First-principles data

Formula	Space group	System	Functional	Remark	Distance from the As atom to its nearest neighbour, F (charge +3) [Å]	Distance from the As atom to its nearest neighbour, F (charge +2) [Å]	Distance from the As atom to its nearest neighbour, F (charge +1) [Å]	Distance from the As atom to its nearest neighbour, F (charge -1) [Å]
α-AlF3	R-3c	interstitial As	HSE06 hybrid DFT	this charge state isn't settled	1.98	2.07	2.11	1.88